Computed values

Task: estimate the GGA-PBEsol result for MgCdGe2Bi2As2 (C2).
Answer: mean distance from As to its 4 nearest neighbours 2.559 Å and mean distance from Bi to its 4 nearest neighbours 2.792 Å

Task: estimate the r²SCAN result for In5GaAsPSb4 (Cm).
Answer: mean distance from As to its 4 nearest neighbours 2.646 Å and mean distance from P to its 4 nearest neighbours 2.613 Å

Task: estimate the r²SCAN result for In3GaN2As2 (Cm, #8).
Answer: mean distance from As to its 4 nearest neighbours 2.556 Å

Q: What does r²SCAN give for In4NSbAs2 (Pm, #6)?
A: The mean distance from As to its 4 nearest neighbours is 2.647 Å and the mean distance from Sb to its 4 nearest neighbours is 2.775 Å.

Q: What does r²SCAN give for CaPd2As3P (Imm2, #44)?
A: The mean distance from As to its 4 nearest neighbours is 2.449 Å.

Task: estimate the r²SCAN result for MgGeAsP (I212121).
Answer: mean distance from As to its 4 nearest neighbours 2.511 Å

Task: estimate the HSE result for InAl4AsPSb3 (Cm, #8).
Answer: mean distance from As to its 4 nearest neighbours 2.509 Å and mean distance from P to its 4 nearest neighbours 2.440 Å

Q: What does r²SCAN give for KNaCd2BiAs (Imm2, #44)?
A: The mean distance from As to its 4 nearest neighbours is 2.807 Å.

Task: estimate the HSE result for Ba3As3P3N8O6 (P1, #1).
Answer: mean distance from As to its 4 nearest neighbours 1.755 Å

Task: estimate the r²SCAN result for ordered MnAs1.5P2.5 (P1, #1).
Answer: mean distance from As to its 4 nearest neighbours 2.341 Å

Q: What does r²SCAN give for Tl6AsPO8 (P3, #143) (remark: doubtful: two programs disagree under PBEsol)?
A: The mean distance from As to its 4 nearest neighbours is 1.698 Å.

Q: What does r²SCAN give for InGaAl2Sb2As2 (Cm, #8)?
A: The mean distance from As to its 4 nearest neighbours is 2.522 Å and the mean distance from Sb to its 4 nearest neighbours is 2.699 Å.

Task: estimate the r²SCAN result for In2Ga2PSbAsN (Pm, #6).
Answer: mean distance from As to its 4 nearest neighbours 2.528 Å and mean distance from N to its 4 nearest neighbours 2.156 Å

Q: What does r²SCAN give for Cd2Sn2AsP2Sb (C2, #5)?
A: The mean distance from As to its 4 nearest neighbours is 2.636 Å and the mean distance from P to its 4 nearest neighbours is 2.580 Å.

Q: What does r²SCAN give for InGa4AsN3Sb (Cm, #8)?
A: The mean distance from As to its 4 nearest neighbours is 2.446 Å and the mean distance from N to its 4 nearest neighbours is 2.081 Å.

Task: estimate the r²SCAN result for Ba2Rh4Ge2AsP (Amm2).
Answer: mean distance from As to its 4 nearest neighbours 2.428 Å

Q: What does r²SCAN give for LuAsO4 (I41/amd) (remark: doubtful: two programs disagree under PBEsol)?
A: The mean distance from As to its 4 nearest neighbours is 1.695 Å.

Task: estimate the GGA-PBEsol result for Cd2Si2AsN3 (C2, #5).
Answer: mean distance from As to its 4 nearest neighbours 2.442 Å and mean distance from N to its 4 nearest neighbours 2.073 Å

Task: estimate the HSE result for InGaAl2AsPSb2 (P1, #1).
Answer: mean distance from As to its 4 nearest neighbours 2.544 Å

Task: estimate the r²SCAN result for In2Ga2Sb3As (C2, #5).
Answer: mean distance from As to its 4 nearest neighbours 2.580 Å and mean distance from Sb to its 4 nearest neighbours 2.740 Å

Task: estimate the GGA-PBEsol result for Ga2AsPSe6Te2 (P1).
Answer: mean distance from As to its 4 nearest neighbours 2.464 Å

Task: estimate the r²SCAN result for Al7P4Sb2As (P1, #1).
Answer: mean distance from As to its 4 nearest neighbours 2.466 Å

Q: What does r²SCAN give for Al5NAs3Sb (Cm)?
A: The mean distance from As to its 4 nearest neighbours is 2.448 Å.

Task: estimate the r²SCAN result for MgSiPAs (Cc, #9).
Answer: mean distance from As to its 4 nearest neighbours 2.485 Å

Q: What does r²SCAN give for In5GaAs2Sb4 (Cm, #8)?
A: The mean distance from As to its 4 nearest neighbours is 2.663 Å.

Q: What does r²SCAN give for ordered InAs0.75P0.25 (Cm, #8)?
A: The mean distance from As to its 4 nearest neighbours is 2.636 Å.

Q: What does r²SCAN give for AuAsO4 (C2/c, #15)?
A: The mean distance from As to its 4 nearest neighbours is 1.702 Å.

Q: What does r²SCAN give for Sr3VAsO8 (R3m) (remark: doubtful: two programs disagree under PBEsol)?
A: The mean distance from As to its 4 nearest neighbours is 1.690 Å.